{"formula": "amorphous InGaZnO4", "case": "O atom (bonded to 1 In and 2 Ga; to 2 In and 2 Ga without the defect; 2.00 Å from the defect) at an O vacancy holding one H (charge +1; as H on metal; the missing O was bonded to 1 In, 1 Ga and 1 Zn; nearest metals In at 1.9 Å, Ga at 2.3 Å, Zn at 2.4 Å, In at 2.8 Å and In at 3.4 Å)", "xc": "r²SCAN", "remark": "not checked against measurements; a learned potential made the glass; without the cell's charged background, about 0.2 eV higher per unit of positive charge; with the core hole its sign may differ", "initial-state O 1s core-level binding energy shift relative to the O average in the defect-free film [eV]": 0.51, "O 1s binding energy shift in the initial-state approximation, relative to the same atom without the defect [eV]": 0.36}